Crystal  System  Theory  Remark  Result
clean amorphous HfO2  reaction [C2H6N]* + Ru(EtCp)2 → EtCp* + [C2H6N]Ru(EtCp) (Ru(EtCp)2 = bis(ethylcyclopentadienyl)ruthenium) at a full inhibitor layer of (dimethylamino)trimethylsilane (bound by SiMe3(NMe2) → SiC3H9* + C2H6N*; 0.8 per nm²), 1.19 nm² cell  r2SCAN+rVV10  an unconfirmed saddle; one patch of a glass that a learned potential made  QTAIM charge of the reacting Hf atom at the transition state 2.66 e; QTAIM charge of the reacting N atom at the transition state -1.10 e; QTAIM charge of the reacting Ru atom at the transition state 0.75 e
bare Cu(111) slab  reaction HfCl4 → HfCl3* + Cl* at a full inhibitor layer of butanoic acid (bound by nPrCOOH → C4H7O2* + ½ H2; 6.1 per nm²), less one molecule per cell,, 1.48 nm² cell  r2SCAN+rVV10  the inhibitors move aside, over an unknown barrier  QTAIM charge of the reacting Hf atom at the transition state 2.45 e; QTAIM charge of the reacting Cl atom at the transition state -0.58 e